Simulation summary

Formula	Space group	Functional	Calculated VBM–CBM gap [eV]
ordered Sn0.5Si0.5O2	#4	HSE06@PBE	4.20